Computed values

With GGA-PBEsol, we obtain for tetragonal BaMgZn in P4/nmm (lattice fixed to that of BaMgAu) a directionally averaged bare plasma frequency of 3.829 eV, an ωp (basal plane) of 4.454 eV, an ωp ∥ c of 2.072 eV, a directionally averaged resistivity–mean free path product of 17.39 10⁻¹⁶ Ω m², an in-plane ρ0 × λ (⊥ c) of 13.00 10⁻¹⁶ Ω m² and a ρλ figure of merit for c-axis transport of 53.53 10⁻¹⁶ Ω m².
With r²SCAN, we obtain for Y2NiN2 in I4/mmm (remark: doubtful) a directionally averaged bare plasma frequency of 1.541 eV, an ωp (basal plane) of 1.140 eV, an ωp ∥ c of 2.127 eV, a directionally averaged resistivity–mean free path product of 77.77 10⁻¹⁶ Ω m² and a ρλ figure of merit for c-axis transport of 42.59 10⁻¹⁶ Ω m².